{"formula": "reaction CH3C(CH2)CHC(CH3)CH2O* → dmpd* + O* on Ru(0001)", "case": "dmpd: 2,4-dimethylpentadienyl", "xc": "harmonic transition-state theory on rev-vdW-DF2", "remark": "this method missed its lab check on barriers", "base-10 logarithm of the forward reaction rate constant in s⁻¹ at 200 °C": 6.6, "base-10 logarithm of the forward reaction rate constant in s⁻¹ at 300 °C": 7.9, "base-10 logarithm of the forward reaction rate constant in s⁻¹ at 400 °C": 8.8, "log10 of the reverse rate constant in s⁻¹ at 300 °C, per site at unit coverages": -3.4}
{"formula": "elementary step Al(CH3)2* + * → Al(CH3)* + CH3* on Mo(321)", "xc": "harmonic transition-state theory on optB88-vdW//rev-vdW-DF2", "remark": "the same calculation in rev-vdW-DF2 missed its lab check on barriers", "base-10 logarithm of the forward reaction rate constant in s⁻¹ at 200 °C": 12.7, "base-10 logarithm of the forward reaction rate constant in s⁻¹ at 300 °C": 12.7, "base-10 logarithm of the forward reaction rate constant in s⁻¹ at 400 °C": 12.8, "log10 of the reverse rate constant in s⁻¹ at 300 °C, per site at unit coverages": 8.1}